DFT results

Compound	Symmetry	Theory	Remark	Result
monoclinic Sn₃Ge₃SeSTe₄	Cm	r2SCAN	-	hole effective mass (harmonic mean over directions) 0.176 m0; shear modulus (VRH average) 19.21 GPa; modulus of elasticity (Hill average) 47.32 GPa; Poisson's ratio (Hill) 0.232; vL (polycrystal) 3.098 km s⁻¹; polycrystalline transverse sound velocity 1.831 km s⁻¹
Hg4Zn2SeTe5	Cm	HISS	-	hole effective mass (harmonic mean over directions) 0.139 m0
tetragonal Ag₂ZnSiTe₄	I4̄2m	r2SCAN+D3(BJ)-ATM	-	hole effective mass (harmonic mean over directions) 0.192 m0
hexagonal Ca₄Nb₂O₉	P6₃/m	r2SCAN	-	hole effective mass (harmonic mean over directions) 2.419 m0
rhombohedral NaAuICl	R3m	optPBE-vdW	-	hole effective mass (harmonic mean over directions) 1.174 m0
tetragonal NaH₄WNS₄	I4̄	optPBE-vdW	-	hole effective mass (harmonic mean over directions) 1.378 m0
monoclinic Ca₂TaNbO₇	Cm	r2SCAN	-	hole effective mass (harmonic mean over directions) 1.841 m0; maximum phonon frequency at Γ (simulation cell) 892.8 1/cm; mixing energy relative to Ca₂Nb₂O₇ and Ca₂Ta₂O₇ in the C2/m structure 0.016 meV per atom
monoclinic CuAl₂Se₃I	Cm	r2SCAN+D3(BJ)	-	hole effective mass (harmonic mean over directions) 1.098 m0
tetragonal Ga₃BP₄	P4̄m2	MS0	-	hole effective mass (harmonic mean over directions) 0.267 m0
cubic CaThF₆	Fm3̄m	PBEsol	doubtful	hole effective mass (harmonic mean over directions) 1.923 m0
monoclinic SrV₂O₆	C2/m	r2SCAN	doubtful	hole effective mass (harmonic mean over directions) 6.259 m0
orthorhombic Mg₆ZnO₇	Immm	PBEsol	doubtful	hole effective mass (harmonic mean over directions) 2.214 m0
tetragonal K₂Li₂SeTe	P4mm	HSE06	doubtful	hole effective mass (harmonic mean over directions) 0.732 m0
Rb3KO2	P-4m2	r2SCAN	-	hole effective mass (harmonic mean over directions) 3.320 m0
tetragonal CsBaSb	P4/nmm	HSE06	doubtful	hole effective mass (harmonic mean over directions) 1.022 m0
tetragonal KNaLiVS₄	I4̄	LDA	-	hole effective mass (harmonic mean over directions) 2.382 m0
Al4BSb5	Imm2	PBEsol	-	hole effective mass (harmonic mean over directions) 0.148 m0; shear modulus (VRH average) 33.33 GPa; modulus of elasticity (Hill average) 84.20 GPa; Poisson's ratio (Hill) 0.263; calculated Vickers hardness (empirical relation) 5.033 GPa
rhombohedral Ba₃SiSe₄O	R3m	r2SCAN+D3(BJ)-ATM	doubtful	hole effective mass (harmonic mean over directions) 1.615 m0
InZnF3	Pm-3m	vdW-DF-cx	-	hole effective mass (harmonic mean over directions) 1.408 m0; shear modulus (VRH average) 38.21 GPa; modulus of elasticity (Hill average) 101.2 GPa; elastic stiffness c11 151.3 GPa; elastic stiffness c12 68.21 GPa
CdHgZn3S5	Imm2	r2SCAN	-	hole effective mass (harmonic mean over directions) 0.367 m0
tetragonal NaCuC₂	P4/mmm	mBJ	-	hole effective mass (harmonic mean over directions) 1.832 m0
NaCd2GaSe4	I-42m	r2SCAN	-	hole effective mass (harmonic mean over directions) 0.377 m0; maximum phonon frequency at Γ (simulation cell) 245.8 1/cm
tetragonal SrBaZnN₂	I4mm	MS1	-	hole effective mass (harmonic mean over directions) 0.762 m0
Mg2Cd3S2Se3	R3m	r2SCAN	-	hole effective mass (harmonic mean over directions) 0.412 m0
Sc4GaN5	C2/m	r2SCAN	-	hole effective mass (harmonic mean over directions) 0.463 m0
tetragonal ordered Ba₀.₈Sr₀.₂O	I4/m	AK13	-	hole effective mass (harmonic mean over directions) 1.116 m0
tetragonal MgTl₂SiTe₄	I4̄2m	AM05	-	hole effective mass (harmonic mean over directions) 0.430 m0; shear modulus (VRH average) 10.93 GPa; modulus of elasticity (Hill average) 28.15 GPa; elastic stiffness c11 32.03 GPa; elastic stiffness c12 15.24 GPa
orthorhombic AuCNS	Pnnm	HSE06	doubtful	hole effective mass (harmonic mean over directions) 0.641 m0
Al3PAsSb	P3m1	r2SCAN	-	hole effective mass (harmonic mean over directions) 0.267 m0
Y4GaAs5	Imm2	AM05	doubtful	hole effective mass (harmonic mean over directions) 1.724 m0
trigonal K₂SnH₆	P3̄m1	r2SCAN	-	hole effective mass (harmonic mean over directions) 0.792 m0
monoclinic ScAsO₄	P2₁/c	PBEsol	-	hole effective mass (harmonic mean over directions) 2.040 m0; shear modulus (VRH average) 112.0 GPa; modulus of elasticity (Hill average) 282.5 GPa; Poisson's ratio (Hill) 0.261; vL (polycrystal) 8.439 km s⁻¹